DFT results

| Formula | Case | Functional | Remark | Result |
|---|---|---|---|---|
| hydrogen-terminated Si0.5Ge0.5 (100) in the 2×1 reconstruction with singly capped dimer atoms | recoil ejection of GeH from the surface, kick 50° from the outward normal at a random open azimuth to the group GeH as a whole, which has 2 Ge-Ge and 1 Ge-Si bonds to the surface and whose Ge lies 1.45 Å below the highest atom, 1.22 nm² cell at 0 K, one trajectory after a recoil of 9.039 eV | r2SCAN molecular dynamics | - | largest displacement in the slab (as the GeH comes clear) 1.24 Å |
| (0001)-oriented ruthenium with 5.3 × 10¹⁴ chlorine atoms/cm² added to its bare surface | recoil ejection of RuCl from the surface, kick along the outward normal to the group fragment of 1 Ru and 1 Cl as a whole with ligands that it shared with its neighbours, which has 9 Ru-Ru and 2 Cl-Ru bonds to the surface and whose Ru lies 1.96 Å below the highest atom, 0.76 nm² cell at 0 K, one trajectory after a recoil of 9.321 eV | r2SCAN molecular dynamics | - | largest displacement in the slab (as the fragment of 1 Ru and 1 Cl comes clear) 0.40 Å |
| rearranged form of amorphous HfO2 with F, then modified (added HF: 1.7 per nm²) | recoil ejection of H2O from the surface, individual trajectory after a 1.717 eV surface-normal kick toward the vacuum on H2O as a whole, linked to the slab by 1 O–Hf bond, its O located 0.58 Å below the uppermost atom, 1.19 nm² cell at 0 K | r2SCAN molecular dynamics | may be off, as the trajectory didn't conserve energy well; a learned potential made the glass | largest displacement in the slab (as the H2O comes clear) 0.45 Å |